* amorphous HfO<sub>2</sub> surface with an OH density of 6.7 nm⁻², reaction [CH3S]* + HfCl4 → Cl* + [CH3S]HfCl3 at a full inhibitor layer of methanethiol (bound by MeSH + OH* → CH3S* + H2O; 3.3 per nm²), less one molecule per cell,, slab cell with a surface area of 1.19 nm²: HSE06-D3(BJ)//r2SCAN+rVV10 (remark: not checked against measurements; from a constrained structure, not a true saddle; one patch of a glass that a learned potential made; the true top may be higher) E<sub>TS</sub> − E(separated reactants) -1.13 eV